DFT results

With r²SCAN, we obtain for Zn3SiGe2C3S3 (P31m) (P31m order with 33% unlike pairs) an energy per atom referenced to the P31m-ordered phase with 67% unlike pairs of 6.226 meV per atom. With HSEsol, we obtain for In3AlGa2P3Sb3 (P31c) (remark: doubtful: it includes the strain energy of another functional's geometry) an energy per atom referenced to the P31m-ordered phase with 67% unlike pairs of -0.440 meV per atom.